First-principles data

Within PET-MAD-S 1.6 (machine-learned potential), Pb substituting for Nb in Ti2Nb2CN3 (I4/mmm) (1 in 8) is found to have an energy of substitution of 7.07 eV.
Within PET-OMat-S (machine-learned potential), a neutral Al monovacancy in delafossite AlAuO2 (#166) (28 atoms per supercell, pure elements as reference) is found to have a defect formation energy of 7.70 eV.
Within PBEsol, W2MoTeO12 (P1) (remark: doubtful) is found to have a unit-cell edge length c of 7.449 Å.
Within rVV10, trigonal GeGa2Sb2Te7 (#156) is found to have a density of states N(E) averaged over approximately EF ± 0.4 eV of 0.436 states/eV per atom.